compound, case, theory, remark, result
inward migration of B at the Ni-terminated (100) surface of δ-Ni₂Si, "b < a < c setting, 1.9 B/nm², from the most stable surface site to the most stable site within 2.15 Å of the surface", r2SCAN+rVV10 + harmonic transition-state theory on rescaled rev-vdW-DF2 geometries and vibrations, not checked against measurements, log₁₀(k/s⁻¹) at 200 °C 3.8; log₁₀(k/s⁻¹) at 300 °C 5.3; log₁₀(k/s⁻¹) at 400 °C 6.4
outward diffusive transport of Cl at the mixed Si–Ti termination of Ti₅Si₃(0001), "Cl areal density 2.1 nm⁻², from the energetically preferred site 2.15–4.3 Å below the surface to that in the top 2.15 Å", RPBE + harmonic transition-state theory on rescaled rev-vdW-DF2 geometries and vibrations, not checked against measurements, log₁₀(k/s⁻¹) at 200 °C -19.8; log₁₀(k/s⁻¹) at 300 °C -14.1; log₁₀(k/s⁻¹) at 400 °C -10.1
LaAlO₃ with an amorphous structure, "reaction Al-O + H2 → Al-H + H-O of one molecule with one Al-O bond, one reaction site chosen for a low transition state: 1.76 Å bond, attacked Al 4-fold coordinated by O, leaving O linked to 1 Al and 3 La, making angles of 84°, 123° and 131° with the bond", transition-state theory on r2SCAN+rVV10, "not checked against measurements; a learned potential made the glass; other bonds change too; the search is unsure in glasses with a metal; includes the molecule's move from another atom, where it may react more easily; the attacked bond doesn't fully break; a higher saddle may lie on the way; no tunnelling or back reaction", "log₁₀ of the elementary-step rate constant in s⁻¹ once the molecule has reached the bond, at 400 °C 6.4; log₁₀ of the elementary-step rate constant in s⁻¹ once the molecule has reached the bond, at 900 °C 8.8"
Hf₂Si₂O₅N₂ with an amorphous structure, "reaction Si-O + HCl → Si-Cl + H-O of one molecule with one Si-O bond, at one 1.6 Å bond picked for a low transition state and for a low product, with the attacked Si bonded to 3 O and 1 N, and the leaving O to 1 Si and 1 Hf at an angle of 137° to the bond", transition-state theory on r2SCAN+rVV10, "not checked against measurements; a learned potential made the glass; may be several orders of magnitude too high; the search is unsure in glasses with a metal; includes the molecule's move from another atom, where it may react more easily; the attacked bond doesn't fully break; a higher saddle may lie on the way; no tunnelling or back reaction", "log₁₀ of the elementary-step rate constant in s⁻¹ once the molecule has reached the bond, at 25 °C 6.4"
amorphous Na2Si2O5, "reaction Na-O + H2 → Na-H + H-O of one molecule with one Na-O bond, at one 2.23 Å bond picked as typical, with the attacked Na bonded to 5 O, and the leaving O to 1 Si and 3 Na at angles of 97°, 97° and 134° to the bond", transition-state theory on r2SCAN+rVV10, not checked against measurements; a learned potential made the glass; other bonds change too; the search is unsure in glasses with a metal; the attacked bond doesn't fully break; no tunnelling or back reaction, "log₁₀ of the elementary-step rate constant in s⁻¹ once the molecule has reached the bond, at 400 °C -2.3; log₁₀ k_eff (effective rate per bond in s⁻¹, equilibrium with 1 bar gas, 400 °C) -7.4; log₁₀ of the elementary-step rate constant in s⁻¹ once the molecule has reached the bond, at 900 °C 3.9; log₁₀ k_eff (effective rate per bond in s⁻¹, equilibrium with 1 bar gas, 900 °C) -1.3"
N in-diffusion at Al-terminated NiAl(100), "N coverage 4.5 nm⁻² (3 per cell), least strongly bound atom, lowest-energy adsorption site → lowest-energy subsurface site (depth ≤ 2.15 Å), others stay on the surface", r2SCAN+rVV10 + harmonic transition-state theory on rescaled rev-vdW-DF2 geometries and vibrations, not checked against measurements, log₁₀(k/s⁻¹) at 200 °C -9.8; log₁₀(k/s⁻¹) at 300 °C -5.9; log₁₀(k/s⁻¹) at 400 °C -3.1
inward hopping of S atoms at the stepped (211) facet of Rh, "1.4 sulfur atoms nm⁻², surface to subsurface (depth ≤ 2.15 Å), most stable site in each region", RPBE + harmonic transition-state theory on rescaled rev-vdW-DF2 geometries and vibrations, "not checked against measurements; rough, as the saddle is mainly a motion of other atoms; the saddle leads to a state with a displaced host atom", log₁₀(k/s⁻¹) at 200 °C -15.7; log₁₀(k/s⁻¹) at 300 °C -10.8; log₁₀(k/s⁻¹) at 400 °C -7.3
C migration toward the Si-terminated (021) face of ZrSi₂ from below, "axes c < a < b, 1.6×10¹⁴ C atoms/cm², most stable site 0–2.58 Å deep → most stable site on the surface", rev-vdW-DF2 + harmonic transition-state theory, not checked against measurements; a host atom moved far off its site, log₁₀(k/s⁻¹) at 200 °C 2.1; log₁₀(k/s⁻¹) at 300 °C 4.0; log₁₀(k/s⁻¹) at 400 °C 5.3
H out-diffusion at the Pt(111) surface, "the least strongly bound of 10.6 H/nm² adsorbed atoms (5 per cell), the others staying on the surface, from its preferred site 2.15 to 4.3 Å below the surface up to its preferred site in the top 2.15 Å, without quantum tunnelling", BEEF-vdW + harmonic transition-state theory on rescaled rev-vdW-DF2 geometries and vibrations, not checked against measurements, log₁₀(k/s⁻¹) at 200 °C 12.4; log₁₀(k/s⁻¹) at 300 °C 12.5; log₁₀(k/s⁻¹) at 400 °C 12.6
outward H diffusion at the (0001) facet of ferromagnetic Co, "outward hop (≤2.15 Å deep → surface) of the weakest-bound H from a 10.5 nm⁻² layer (5 per cell), most stable site to most stable site, other adatoms kept on the surface, no tunneling correction", BEEF-vdW + harmonic transition-state theory on rescaled rev-vdW-DF2 geometries and vibrations, not checked against measurements, log₁₀(k/s⁻¹) at 200 °C 10.8; log₁₀(k/s⁻¹) at 300 °C 11.2; log₁₀(k/s⁻¹) at 400 °C 11.5
outward diffusive transport of F at the mixed Ni–Si termination of NiSi(111), "axis convention b < a < c, 10.4 F atoms per nm² (8 per cell), most weakly bound atom from the most stable site within the top 2.15 Å below the surface to the most stable surface site, other atoms of the layer left on the surface", rev-vdW-DF2 + harmonic transition-state theory, "not checked against measurements; metastable, as a structure with another adatom moved lies lower; the saddle leads to a state with another adatom moved", log₁₀(k/s⁻¹) at 200 °C 11.4; log₁₀(k/s⁻¹) at 300 °C 11.6; log₁₀(k/s⁻¹) at 400 °C 11.8
inward diffusion of H at the Ru(10-11) surface, "the most weakly bound atom of an adsorbed layer of 15.1 H atoms/nm² (10 per cell), with the others left on the surface, from its most stable site on the surface to that up to 2.15 Å deep, no tunneling", rev-vdW-DF2 + harmonic transition-state theory, not checked against measurements; the saddle leads to a state with another adatom moved, log₁₀(k/s⁻¹) at 200 °C -1.7; log₁₀(k/s⁻¹) at 300 °C 0.9; log₁₀(k/s⁻¹) at 400 °C 2.7
ZrSiO₄ with an amorphous structure, "reaction Si-O + H2 → Si-H + H-O of one molecule with one Si-O bond, for a representative 1.67 Å bond between the Si under attack (bound to 4 O) and the leaving-group O (bound to 1 Si and 2 Zr, at 126° and 129° to the bond)", transition-state theory on r2SCAN+rVV10, "not checked against measurements; a learned potential made the glass; the search is unsure in glasses with a metal; includes the molecule's move from another atom, where it may react more easily; no tunnelling or back reaction", "log₁₀ of the elementary-step rate constant in s⁻¹ once the molecule has reached the bond, at 400 °C -4.8; log₁₀ of the elementary-step rate constant in s⁻¹ once the molecule has reached the bond, at 900 °C 2.5"
inward diffusion of C at the Al-terminated γ-TiAl(110) surface, "indices of the four-atom cell, 1.5 C atoms/nm², from its most stable site up to 2.15 Å deep to that 2.15 to 5 Å deep", r2SCAN+rVV10 + harmonic transition-state theory on rescaled rev-vdW-DF2 geometries and vibrations, "not checked against measurements; the slab may have a lower magnetic state; a whole plane shifted sideways, so it may depend on the slab's size", log₁₀(k/s⁻¹) at 200 °C -15.3; log₁₀(k/s⁻¹) at 300 °C -10.3; log₁₀(k/s⁻¹) at 400 °C -6.8
F in-diffusion at Al-terminated Al₃Ti(110), "F coverage 5.7 nm⁻² (4 per cell), least strongly bound atom, lowest-energy adsorption site → lowest-energy subsurface site (depth ≤ 2.15 Å), others stay on the surface", BEEF-vdW + harmonic transition-state theory on rescaled rev-vdW-DF2 geometries and vibrations, not checked against measurements; a lower route may have been missed, log₁₀(k/s⁻¹) at 200 °C -18.8; log₁₀(k/s⁻¹) at 300 °C -13.3; log₁₀(k/s⁻¹) at 400 °C -9.4
As₂Se₃ with an amorphous structure, "reaction Se-Se + HCl → Se-Cl + H-Se of one molecule with one Se-Se bond, chosen typical bond 2.33 Å, attacked Se 1×Se + 1×As, leaving Se 1×Se + 1×As at 108° to the bond", transition-state theory on r2SCAN+rVV10, not checked against measurements; a learned potential made the glass; may be several orders of magnitude too high; the highest of 2 saddles; a higher saddle may lie on the way; no tunnelling or back reaction, "log₁₀ of the elementary-step rate constant in s⁻¹ once the molecule has reached the bond, at 25 °C -9.8; log₁₀ k_eff (effective rate per bond in s⁻¹, equilibrium with 1 bar gas, 25 °C) -12.3"